Ce2PAs (space group R-3m), (11-20) surface, 4.1 Å film by MACE-MPA-0 (machine-learned potential) → γ_surf 1.07 J/m^2
MoTiC₂ (space group No. 187), (112̄0) slab, t_film = 7.1 Å by DFT (PBE) (remark: doubtful: it includes the strain energy of another functional's geometry) → γ_surf 2.09 J/m^2
In₃TeSeS (space group No. 156), (112̄0) slab, t_film = 6.2 Å by PET-OMat-S (machine-learned potential) → γ_surf 0.19 J/m^2
Ti4HgPbC2 (space group P-6m2), (11-20) surface, 7.8 Å film by r2SCAN meta-GGA (remark: doubtful: it includes the strain energy of another functional's geometry) → γ_surf 2.01 J/m^2
In₃P₂Sb (space group No. 119), (100) slab, t_film = 8.6 Å by PET-OMat-S (machine-learned potential) → γ_surf 0.44 J/m^2
body-centered cubic potassium metal, (111) slab, t_film = 12.1 Å by revPBE → γ_surf 0.24 J/m^2; vs expt.: K (Im-3m): mean surface energy 0.12 J/m²
NbMo₂ (space group No. 69), (100) slab, t_film = 7.9 Å by DFT-LDA (remark: doubtful: it includes the strain energy of another functional's geometry) → γ_surf 3.54 J/m^2
HfPdSi (space group No. 62), (010) slab, t_film = 5.8 Å by DFT (PBE) (remark: doubtful: it includes the strain energy of another functional's geometry) → γ_surf 2.34 J/m^2
antifluorite dipotassium sulfide, (111) slab, t_film = 12.7 Å by DFT (PBEsol) → γ_surf 0.19 J/m^2
InBi (space group P4/nmm), (100) surface, 14.7 Å film by DFT (PBEsol) → γ_surf 0.52 J/m^2
delafossite LaCuO₂ (space group No. 166), (112̄0) slab, t_film = 5.7 Å by DFT (PBE) (remark: doubtful: it includes the strain energy of another functional's geometry) → γ_surf 0.76 J/m^2
NiCu₅ (space group No. 12), (100) slab, t_film = 6.1 Å by DFT (PBEsol) → γ_surf 1.70 J/m^2
ordered Cd₀.₄Hg₀.₂Zn₀.₄S (space group No. 160), (112̄0) slab, t_film = 8.0 Å by PET-MAD-S 1.6 (machine-learned potential) → γ_surf 0.35 J/m^2
ordered Sn₀.₅Si₀.₅O₂ (space group No. 65), (010) slab, t_film = 9.8 Å by r²SCAN+rVV10 (remark: doubtful: it includes the strain energy of another functional's geometry) → γ_surf 1.77 J/m^2
Hf₃ZrTi₂N₆ (space group No. 12), (100) slab, t_film = 9.4 Å by r2SCAN meta-GGA → γ_surf 2.93 J/m^2
wurtzite boron monophosphide, (101̄0) slab, t_film = 5.5 Å by MACE-MPA-0 (machine-learned potential) → γ_surf 1.40 J/m^2
ordered W₀.₇₅Mo₀.₂₅Si₂ (space group No. 65), (010) slab, t_film = 11.8 Å by DFT-LDA (remark: doubtful: it includes the strain energy of another functional's geometry) → γ_surf 2.77 J/m^2
baddeleyite (zirconium oxide), (010) slab, t_film = 7.8 Å by DFT (PBE) (remark: doubtful: it includes the strain energy of another functional's geometry) → γ_surf 2.27 J/m^2; vs expt.: ZrO2 (monoclinic, P21/c): mean surface energy 1.9 J/m² (surface enthalpy, derived from experimental data)
AgCuIn4 (space group I422), (100) surface, 13.5 Å film by PET-OMAD-S (machine-learned potential) → γ_surf 0.68 J/m^2
ordered Ga₀.₈Al₀.₂Sb (space group No. 160), (112̄0) slab, t_film = 6.6 Å by DFT (PBE) → γ_surf 0.49 J/m^2
Al₃Ni₂ (space group No. 166), (0001) slab, t_film = 9.9 Å by DFT (PBEsol) → γ_surf 1.19 J/m^2
wurtzite AlN (space group P63mc), (10-10) surface, 13.5 Å film by PW91 (remark: doubtful: it includes the strain energy of another functional's geometry) → γ_surf 2.14 J/m^2
NbPdSi (space group No. 62), (001) slab, t_film = 7.5 Å by DFT (PBE) → γ_surf 2.20 J/m^2
EuGe2-type calcium disilicide, (112̄0) slab, t_film = 5.8 Å by DFT (PBEsol) → γ_surf 0.91 J/m^2
ordered In₀.₄Ga₀.₆As (space group No. 44), (100) slab, t_film = 8.4 Å by MACE-MPA-0 (machine-learned potential) → γ_surf 0.48 J/m^2
Na₂MnCl₄ (space group No. 55), (010) slab, t_film = 5.9 Å by DFT (PBEsol) → γ_surf 0.26 J/m^2
CoCuGa₃ (space group No. 156), (112̄0) slab, t_film = 6.2 Å by SevenNet-0 (machine-learned potential) → γ_surf 0.84 J/m^2
FeNiB (space group No. 69), (110) slab, t_film = 7.1 Å by PET-OMat-S (machine-learned potential) → γ_surf 2.34 J/m^2
hcp Sr (space group P63/mmc), (10-10) surface, 7.2 Å film by PET-OMat-S (machine-learned potential) → γ_surf 0.28 J/m^2
Ta2V3Si (space group P63/mmc), (10-10) surface, 12.8 Å film by PET-MAD-S 1.6 (machine-learned potential) (remark: doubtful: the cell isn't fully relaxed) → γ_surf 2.95 J/m^2
ordered Hf₀.₅Ti₀.₅O₂ (space group No. 12), (100) slab, t_film = 6.0 Å by DFT (PBEsol) → γ_surf 0.65 J/m^2
Mn2Sb (space group P4/nmm), (100) surface, 3.9 Å film by PET-OMat-S (machine-learned potential) (remark: not the ground state) → γ_surf 1.00 J/m^2